DFT results

| compound | functional | mean density of states in a window of roughly ±0.2 eV centred on E_F [states/eV per atom] | mean magnitude of the group velocity on the Fermi surface [10⁵ m/s] |
|---|---|---|---|
| Cu (copper) | PBE+rVV10L | 0.297 | 10.98 |